Calculations on TiNbRu₂(110) surface [P4/mmm, No. 123] (8.7 Å film) with DFT-PBE yield a mean nearest-neighbour distance of 2.631 Å, a height difference between the highest and lowest nuclei in the film of 6.819 Å and a shortest interatomic distance d_min of 2.558 Å.
With MACE-MPA-0 (machine-learned potential), we obtain for a neutral S vacancy (site 4 of 4) in PtSSe [P3m1, No. 156] (36-atom cell, from the pure elements) (remark: doubtful: it includes the strain energy of another functional's geometry) a defect formation energy of 0.95 eV.
With MACE-MPA-0 (machine-learned potential), we obtain for a neutral Ta vacancy (site 2 of 3) in HfTaCN [P1, No. 1] (24-atom cell, from the pure elements) a defect formation energy of 4.19 eV.
Calculations on a neutral H interstitial defect in alpha-chromium sesquioxide (40-atom cell, Cr-rich) with r²SCAN+rVV10 (remark: doubtful: it includes the strain energy of another functional's geometry) yield a defect formation energy of 2.23 eV.
With DFT-r2SCAN, we obtain for CaBeTiPb₂(100) surface [P4/nmm, No. 129] (4.5 Å film) an electron work function of 3.80 eV.
With DFT-PBE, we obtain for a Ti substitutional on Mn (site 1 of 2) in low-temperature Mn₄Al₁₁ (1 in 8) a total magnetic moment per cell of 2.942 Bohr magnetons and a largest atomic spin magnetic moment of 1.628 Bohr magnetons.
With DFT-PBEsol, we obtain for Ga3PAsSb [P3m1] a mean atomic volume of 23.7 Å³ per atom.
Calculations on an ultrathin sheet of InGa₅Te₅Se with PBEsol+D3 (remark: doubtful) yield an ionization potential (IP) of 5.09 eV.
With MACE-MPA-0 (machine-learned potential), we obtain for PtNiAl3 [P3m1] a lowest ω_opt(Γ) (< 0 if imaginary) of 131.2 cm^-1.
With HSEsol, we obtain for Zn4Se3S [P-43m] a calculated E_g of 2.29 eV.
With PET-OMat-S (machine-learned potential), we obtain for KTlI₂(110) surface [P4/mmm, No. 123] (15.3 Å film) a surface energy σ of 0.09 J m⁻².
Calculations on InAuNiSn [P3m1] with MACE-MPA-0 (machine-learned potential) (remark: without LO-TO splitting) yield a highest Γ-point phonon frequency of 196 cm^-1.